Calculated properties

O in a subsurface interstitial site of stepped Ir(211), O in its lowest-energy position at depths up to 2.15 Å, 1.4 atoms nm⁻² / rev-vdW-DF2 (remark: this method missed its lab check on pure metals) / absorption energy (O taken from gaseous H2O minus H2, negative if exothermic): 3.65 eV / energy relative to O on the surface: 3.88 eV